DFT results

Formula, Space group, Method, "ZT_max (n-type, T = 600 K, κph scaled from 300 K)"
ordered Mg0.5Hg0.5S, P-4m2, "derived from AMSET without the carriers' screening of phonons (r2SCAN's bands fitted to HSE06's, with spin-orbit coupling), and from the phonons' Boltzmann equation (r2SCAN)", 0.125